TiN(111), with a full layer of O in the places of the next N, and H on one O in three, Mo atom (in C8H27MoN4; bonded to 4 N, and to O of the surface) of reacted Mo(NMe2)4 (turned into C8H27MoN4 (with H3 from the slab, on O)), coverage 1.08 per nm²
functional: r2SCAN+rVV10
remark: an idealized termination; other products may be lower
smallest bond length d(Mo–N): 1.96 angstrom
length of the longest molybdenum–nitrogen bond: 2.28 angstrom
interatomic distance of the Mo-O bond (adsorbate to substrate): 2.15 angstrom
height along the surface normal, measured from the adsorbate-free slab's topmost heavy atom: 2.3 angstrom

am-SiO2 with a surface OH concentration of 4.1 per nm², Mo atom (in a molecule with no bond to the surface; bonded to 4 N) of intact adsorbed Mo(NMe2)4, surface coverage 0.69 nm⁻²
functional: r2SCAN+rVV10
remark: one small patch, and a learned potential made the glass; the surface is metastable, as it has a lower form; at best metastable, as a reacted form is lower
smallest bond length d(Mo–N): 1.91 angstrom
length of the longest molybdenum–nitrogen bond: 1.99 angstrom
height along the surface normal, measured from the adsorbate-free slab's topmost heavy atom: 1.9 angstrom

bare β-Mo2N (001) surface, surface Mo atom (bonded to 3 N; 0.3 Å below the surface's top heavy atom; one of 8 alike)
functional: r2SCAN+rVV10
smallest bond length d(Mo–N): 1.99 angstrom
length of the longest molybdenum–nitrogen bond: 2.14 angstrom